Computed values

HgPbS2 in P-6m2, no. 187 | rev-vdW-DF2 | formation energy from the elements: -0.16 eV per atom
Cd2InAl3O8 in Cm | SevenNet-0 (machine-learned potential) | formation energy from the elements: -2.10 eV per atom
CSnVZr in P3m1, no. 156 | PET-OMat-S (machine-learned potential) | formation energy from the elements: 0.77 eV per atom
HfZrO4 in P-4m2 | r²SCAN | formation energy from the elements: -3.74 eV per atom
CrN3NbTi in P-3m1, no. 164 | LAK (remark: doubtful: it includes the strain energy of another functional's geometry) | formation energy from the elements: -1.14 eV per atom
O4TaW in Cmmm, no. 65 | LDA (remark: doubtful: it includes the strain energy of another functional's geometry) | formation energy from the elements: -2.58 eV per atom
BC3Nb6 in Amm2, no. 38 | r²SCAN | formation energy from the elements: -0.37 eV per atom
MoSe6W in P4/mmm, no. 123 | revPBE | formation energy from the elements: 0.21 eV per atom